Calculated properties

* CuAuO (P2₁/m, #11), +1% biaxial strain in the (100) plane: SCAN+rVV10 calculated minimum direct band gap 0.453 eV
* ordered Hf₂.₅Zr₀.₅C (C2, #5): DFT (PBEsol) electronic DOS in a window of about ±0.2 eV centered on the Fermi energy 0.738 states/eV per atom